First-principles data

compound & symmetry & case & functional & remark & result \\
\hline
amorphous 1:1:4 indium-gallium-zinc oxide & - & O atom (neighbours Ga at 1.90 Å (which has 4 O), Zn at 2.02 Å (5 O), Zn at 2.07 Å (4 O), Zn at 2.10 Å (5 O); 3.96 Å from the defect) at an O vacancy (charge 0; the missing O was bonded to 1 In, 1 Ga and 1 Zn; nearest metals Ga at 1.4 Å, Zn at 1.5 Å, In at 2.8 Å, Ga at 3.3 Å and Zn at 3.5 Å) & r2SCAN with a full core hole & such values missed their lab check; a learned potential made the glass & shift of the onset of the O K-edge absorption (relative to the same atom without the defect) -0.23 eV; shift of the centroid of the O K-edge absorption (relative to the same atom without the defect) -0.19 eV \\
beta-Si$_{3}$N$_{4}$ & - & N vacancy, site N 6h, q=+1, no ph-e scattering, n$_{def}$ = 1e20 cm^-3, directional avg. & PBEsol (partly with r2SCAN force constants) + T-matrix and Boltzmann transport & the same calculation in r2SCAN missed its lab check on dopants that give free carriers; the defect's scattering is probably a little low; this method makes the pure crystal's conductivity far too high; a defect's relative effect may be much too large; a lower structure may have been missed; this charge state may not be the stable one & reduction of the lattice thermal conductivity at 300 K 57 % \\
Rh & Fm$\bar{3}$m, No. 225 & decohesion at a (111) layer of arsenic atoms substituting for rhodium, 1 As per 4 primitive in-plane unit cells (planar density 4.0 × 10¹⁴ cm⁻²), electrically neutral cell, fracture plane between layers initially 2.19 Å apart & r2SCAN+rVV10 on r2SCAN geometries & not checked against measurements & change in the rigid work of separation per As atom (from the pure crystal's) -1.32 eV; peak traction (in rigid separation, estimated at r2SCAN's peak opening) 30.8 GPa; relative change in the peak traction (from the pure crystal's, estimated at r2SCAN's peak opening) -16.9 % \\
gaseous [MoCl4]2 & - & - & ωB97M-V//PBE0-D3(BJ) & a ground state's spin is unsure & energy of the broken-symmetry singlet relative to the quintet 1.6 kJ/mol \\
rutile cell of 16 TiO$_{2}$ formula units with 2 Ti replaced with Bi and 1 O atom removed & - & stress-free Cm structure, most stable atomic arrangement found, ideal rutile cell setting (a ≤ b) & LDA & not checked against measurements; the rutile cell can't hold a distortion that may lower it; the cell is polar, so this may be a frozen ferroelectric's response; undoped rutile TiO2 comes out much too soft; includes local shifts around the defects & ionic polarization from formal charges 5.8 μC/cm² \\
the gas-phase dissociation BH3(thf) → BH2(thf) + H & - & thf: tetrahydrofuran & ωB97M-V//ωB97X-D3(BJ) & not checked against measurements & bond dissociation energy at 0 K 4.37 eV \\
alpha-Ti & P6$_{3}$/mmc, No. 194 & S$_{\mathrm{Ti}}$ & PBEsol & this method missed its lab check & relaxation volume -7.6 Å³; slope of the formation energy with tensile biaxial strain in the (001) plane -11 meV/%; slope of the formation energy with tensile strain under uniaxial stress along [100] (minimum over orientations) -80 meV/%; slope of the formation energy with tensile strain under uniaxial stress along [100] (maximum over orientations) 151 meV/% \\
pristine TiN(100) & - & reaction [C4H9S]* + ZrCl4 → Cl* + [C4H9S]ZrCl3 at a full inhibitor layer of butanethiol (bound by BuSH → C4H9S* + ½ H2; 5.6 per nm²), 1.78 nm² supercell, gas pressure 10 Pa & transition-state theory on optB88-vdW//r2SCAN+rVV10 & not checked against measurements; from a constrained structure, not a true saddle; in the adsorbed product the ligand only bridges to the surface; other bonds change too; the reference layer relaxed to a lower form; the top may be a constrained point on the way into the layer; with estimated vibrations & log10 of the net rate per site in s⁻¹, ignoring competing reactions (150 °C) -30.0; log10 of the net rate per site in s⁻¹, ignoring competing reactions (250 °C) -24.4; log10 of the net rate per site in s⁻¹, ignoring competing reactions (350 °C) -20.5 \\
perovskite phase of KTaO$_{3}$ & - & single-domain I4cm film, (001) orientation, biaxial strain of -3%, a ≤ b in pseudocubic notation, fixed cell at 0 K & LDA & the same calculation in r2SCAN+rVV10 missed its lab check; functionals give different space groups; the cell is polar, so this may be a frozen ferroelectric's response; the soft mode is very sensitive to the pseudopotentials & mean static permittivity 33.9; static permittivity normal to the film 25.0; static permittivity along a 38.4; static permittivity along b 38.4; static permittivity along c 25.0 \\
amorphous SiCN:H with a hydrogen content of 39 at.% (simulation cell Si$_{36}$N$_{22}$C$_{28}$H$_{54}$) & - & reaction Si-CH3 + H2O → Si-OH + CH4 of one molecule with one Si-CH3 bond, arithmetic mean across 3 typical bonds & r2SCAN on r2SCAN+rVV10 geometries & the same calculation in r2SCAN+rVV10 missed its lab check on reaction energies; the glass is a bond-switching model & reaction energy (from the free gas and the empty glass, with the by-product removed to the gas, negative if favourable) -1.31 eV \\
Ru(0001) surface with a 1/4 ML p(2×2) oxygen adlayer in hcp hollow sites & - & C atom (bonded to H, C and N; C-C 1.36 Å, C-N 1.38 Å) of intact adsorbed imidazole, surface coverage 0.99 nm⁻² & r2SCAN ΔSCF on r2SCAN+rVV10 geometries & not checked against measurements & core-level C 1s binding-energy shift (relative to C bonded to H, C and N in gaseous imidazole, 1.37 and 1.37 Å from its heavy neighbours, after adding the adsorbate-free surface's work function) -0.35 eV; initial-state part of the C 1s shift (relative to C bonded to H, C and N in gaseous imidazole, 1.37 and 1.37 Å from its heavy neighbours, after adding the adsorbate-free surface's work function) 1.86 eV; final-state (screening) part of the C 1s shift (relative to C bonded to H, C and N in gaseous imidazole, 1.37 and 1.37 Å from its heavy neighbours, after adding the adsorbate-free surface's work function) -2.21 eV \\
SiH$_{2}$Cl* → SiHCl* + H* on the Si-terminated Mo$_{5}$Si$_{3}$(110) surface & - & - & rev-vdW-DF2 & this method missed its lab check & activation barrier from the adsorbed reactant 0.76 eV \\
pristine am-InGaZnO$_{4}$ surface & - & surface Zn atom (bonded to 3 O, and to C of the adsorbate; 1.6 Å below the adsorbate-free surface's top heavy atom) beside intact adsorbed GaMe3, surface coverage 0.86 nm⁻² & PBEsol ΔSCF on r2SCAN+rVV10 geometries & its lab check passed, but had no case like this; one small patch, and a learned potential made the glass; its calibration, in a metal, may not carry over; at best metastable, as a reacted form is lower & core-level Zn 2p3/2 binding energy (from the vacuum level of the adsorbate-free surface, calibrated to one measured line) 1027.30 eV \\
P_Si at the (113) twin boundary in C54 TiSi$_{2}$ & - & most stable site, one solute atom per 0.72 nm², with a the shortest axis and c the longest & r2SCAN & - & shortest P-Ti distance from the solute 2.42 Å; shortest P-Si distance from the solute 2.43 Å; Bader charge of the P solute -1.48 e; Voronoi volume of the P solute 13.4 Å³ \\
aqueous-phase reaction of OH⁻ and N(CH$_{3}$)$_{4}$⁺ with the silicon cluster model Si(SiH$_{3}$)F$_{2}$-SiH$_{3}$ that breaks the Si–Si bond & - & microsolvated by 3 additional H2O, c(preassociated etchant) = 1 mol/L, associative path & PBE0-D3(BJ)/SMD//B3LYP-D4 & this method missed its lab check; the change with temperature is unreliable & log10 of the Eyring rate per bond in s⁻¹ (80 °C, 1 mol/L of preassociated etchant) 6.8 \\
hafnon (HfSiO$_{4}$) & - & B$_{\mathrm{Si}}$–H$_{\mathrm{i}}$, global-minimum configuration found for each charge state & HSE06 & the supercell may bias an open shell's anisotropy; not checked against measurements & slope of the formation energy with tensile biaxial strain in the (001) plane (charge +1, Fermi level at the valence band top) 7 meV/%; slope of the formation energy with tensile strain under uniaxial stress along [100] (charge +1, Fermi level at the valence band top, minimum over orientations) -62 meV/%; slope of the formation energy with tensile strain under uniaxial stress along [100] (charge +1, Fermi level at the valence band top, maximum over orientations) 68 meV/% \\